DFT results

Task: estimate the DFT-r2SCAN result for monoclinic V2Ni7 (C2/m).
Answer: volume 10.8 Å³/atom

Q: What does DFT-r2SCAN give for Cs2GaAlSe4 (C2)?
A: The volume is 34.9 Å³/atom.